Simulation summary

formula  system  theory  remark  polar displacement in the film's middle as a share of the bulk's (along the bulk's direction) [%]  polar displacement of the cations relative to the anions in the film's middle (in-plane magnitude) [Å]  polar displacement of the cations relative to the anions in the film's middle (toward the positive face) [Å]
substrate-free Hf₀.₅Zr₀.₅O₂ film with a thickness of 8 cation layers, cut parallel to the (101) plane of the polar Pca21 crystal  c as the polar axis, Hf and Zr alternating plane by plane, each face of the 37 Å² slab cell carrying 3 × (NH instead of O)  r2SCAN+rVV10  not checked against measurements; it may have no barrier to the lower form; only metastable  54  0.181  0.036